Computed values

a-InGaZnO$_4$ at a low density of 4.75 g/cm³, O atom (bonded to 2 In, 1 Ga and 1 Zn; 3.50 Å from the defect) at an O vacancy holding one H (charge +1; as H on metal; the missing O was bonded to 2 In and 1 Ga; nearest metals Ga at 1.8 Å, In at 2.3 Å, In at 2.4 Å, Ga at 3.3 Å and Zn at 3.4 Å) by DFT (r2SCAN) (remark: not checked against measurements; a learned potential made the glass; without the cell's charged background, about 0.2 eV higher per unit of positive charge; with the core hole its sign may differ) → initial-state O 1s binding-energy shift (relative to its element's mean in the defect-free film) 0.49 eV, initial-state O 1s binding-energy shift (relative to the same atom without the defect) 0.35 eV